Simulation summary

YCo3Si7 (R-3c) | DFT-r2SCAN | modulus of rigidity: 128 GPa | tensile modulus: 305 GPa | Poisson's ratio: 0.19 | calculated density: 5.27 g/cm^3 | bulk modulus: 165 GPa | universal anisotropy index A^U: 0.06
CaLaGa3OS6 (P21) | DFT-r2SCAN | calculated band-gap energy: 3.14 eV